Simulation summary

Within derived from perturbation theory for the dielectric response (r2SCAN), Pb₂FeC₆N₆ (P-3) is found to have a birefringence within the layers of 0.000.